| compound | space group | theory | bulk modulus [GPa] |
|---|---|---|---|
| SnIrMg | P4/nmm | HSE06 | 98 |
| GaAuZr | P6₃mc | PBEsol | 137 |
| Rh₂Mo | Pnma | PBEsol | 300 |
| Cr₃MoNbC₂ | Cm | PBEsol | 308 |
| Fe₃TiTa₂As₃ | Amm2 | PET-OMat-S (machine-learned potential) | 189 |
| Ir₂HfSc | I4/mmm | PET-OMAD-S (machine-learned potential) | 187 |
| MgKSbCl₆ | P312 | PBEsol | 16 |
| CoRu₅Ta₂ | P4/mmm | HSE06 | 305 |
| Ga₃Al₃PAs₅ | R3 | GFN1-xTB (tight binding) | 63 |
| IrInO4 | I41md | MACE-MPA-0 (machine-learned potential) | 181 |
| PdRb₂F₃Br | Amm2 | PBEsol | 18 |
| Cu₂HPS₄ | P1 | PET-OMat-S (machine-learned potential) | 44 |